Simulation summary

Measurements on unstrained PbS (halite, Fm-3m) find an electron mass of 0.16 m_e (density-of-states). Within r2SCAN-L, hexagonal lead sulphide (space group P6_3mc) (-2% biaxial strain in the (0001) plane) is found to have an electron effective mass of 0.21 m_e. tetragonal HfZrSiO6 (space group I4mm) was studied in hybrid DFT (HSE06), where its calculated smallest direct gap equals 2.606 eV.